Calculated properties

DFT (r2SCAN) run on orthorhombic LuGeNO₂ in Imma finished: m_h* (harmonic average over directions) = 0.730 m_e
WC run on orthorhombic Ni₂In₃Bi in Fmm2 (remark: doubtful: it includes the strain energy of another functional's geometry) finished: heat of formation = -0.10 eV/atom
MACE-MPA-0 (machine-learned potential) run on orthorhombic Hf₂PdPtGe₂ in Pmc2₁ finished: V/N = 17.0 A^3/atom
PBEsol0 run on orthorhombic ZrGeO₄ (zirconium orthogermanate) in Cmmm finished: calculated direct gap E_g,dir = 3.488 eV